{"formula": "Ni9RhPt2", "sg": "P4/mmm", "xc": "r²SCAN", "computed band gap E_g [eV]": 0.00}
{"formula": "Y6Co2Pd", "sg": "Immm", "xc": "r²SCAN", "computed band gap E_g [eV]": 0.00}
{"formula": "Cs(NH3)2Se", "sg": "Cmcm", "xc": "r²SCAN+rVV10", "computed band gap E_g [eV]": 0.00}
{"formula": "Ca4Ti4O11", "sg": "P1", "xc": "HSE", "computed band gap E_g [eV]": 0.61}
{"formula": "AgSnGe2Te4", "sg": "P2/m", "xc": "r²SCAN+rVV10", "computed band gap E_g [eV]": 0.00}
{"formula": "CmSbO4", "sg": "P2_1/c", "xc": "HSE", "computed band gap E_g [eV]": 3.21}
{"formula": "SrHgZn2F8", "sg": "I-4", "xc": "HSE", "computed band gap E_g [eV]": 5.16}
{"formula": "K2U2TiTe6", "sg": "C2/m", "xc": "HSE", "computed band gap E_g [eV]": 0.44}
{"formula": "NbRuRhGa", "sg": "F-43m", "xc": "r²SCAN", "computed band gap E_g [eV]": 0.00}
{"formula": "Ag2VO2(AsO4)", "sg": "P-1", "xc": "HSE", "computed band gap E_g [eV]": 2.90}
{"formula": "Ni8Ga2B", "sg": "Immm", "xc": "r²SCAN", "computed band gap E_g [eV]": 0.00}
{"formula": "Cs4NpPu3Se8", "sg": "R-3m", "xc": "HSE", "computed band gap E_g [eV]": 1.83}